Computed values

CsAuZnTe2 (Cmme) by vdW-DF3-opt2 -> volume 33.9 Å³ per atom